[RPBE//rev-vdW-DF2] Ru–CH₃NC(CH₂)NCH₃ bond cleavage in adsorbed Ru(CH₃NC(CH₂)NCH₃) on Ru(101̄1), with both fragments staying adsorbed (remark: this method puts whole depositions too far uphill): ΔE of reaction with adsorbates at infinite separation = -0.09 eV
[optB88-vdW//rev-vdW-DF2] MoH(ad) + H(ad) → Mo(ad) + H₂(ad) on Mo(321) (remark: this method puts whole depositions too far uphill): ΔE of reaction with adsorbates at infinite separation = 1.00 eV
[RPBE//r²SCAN+rVV10] α-quartz SiO2(0001) with 9.7 geminal silanols per nm², etch step (*O)2SiF2 + HCl(g) + H2O(g) → (*O)SiClF2 + *OH + H2O(g) (HCl breaking the Si-O back bond, with H2O as the proton's relay), 1.44 nm² cell (remark: not checked against measurements): energy of reaction for infinitely separated reactants and products = 1.16 eV, reaction energy ΔE at the most favourable site found (isolated reactants to isolated products) = 0.71 eV, ΔE_rxn from isolated reactants to adsorbed products (before desorption) = 1.09 eV
[optB88-vdW//rev-vdW-DF2] reaction of adsorbed BH₃ with adsorbed Cl to give adsorbed BH₂ and adsorbed HCl on Rh(111) pre-covered with 6.0 Cl atoms per nm², surface cell area 1.01 nm² (remark: not checked against measurements): ΔE of reaction with adsorbates at infinite separation = 0.30 eV